DFT results

| Compound | Case | Functional | Remark | Result |
|---|---|---|---|---|
| bare Ru(0001) | reaction HfCl4 → HfCl3* + Cl* at a full inhibitor layer of 1,2,4-triazole (bound by triazole → C2H3N3*; 3.8 per nm²), less one molecule per cell,, 1.57 nm² cell | r2SCAN+rVV10 | not checked against measurements; an unconfirmed saddle; the inhibitors move aside, over an unknown barrier | transition-state energy (relative to the separated reactants) -3.18 eV; shift of the transition-state energy by the inhibitor (inhibited less uninhibited surface, each at its best site) -0.36 eV |
| gas-phase dissociative electron attachment e⁻ + TaMeCl3 → TaMeCl2⁻ + Cl | - | PBE0-D3(BJ)//ωB97X-D3(BJ) | not checked against measurements; a ground state's spin is unsure | thermochemical threshold energy at 0 K 3.65 eV |
| lithium- and phosphorus-codoped wurtzite AlN, with 8.33% and 8.33% of cation sites occupied, respectively | unstressed single-domain crystal, disorder represented by a single Al40Li4P4N48 quasirandom cell | r²SCAN | not checked against measurements | elastic constant C11 354 GPa; elastic constant C12 122 GPa; elastic constant C13 97 GPa; elastic constant C33 295 GPa; elastic constant C44 110 GPa |
| amorphous Si3N4 surface carrying 4.3 × 10¹⁴ NH2/cm² and 4.3 × 10¹⁴ NH/cm² | band of the rock of NH2 bonded to Si (the higher in wavenumber of 2 such; one mode per cell), 1.2 nm² supercell | PBEsol | not checked against measurements; one small patch, and a learned potential made the glass; rough, from few k-points | infrared intensity (per cell, summed over both in-plane directions) 330 km/mol |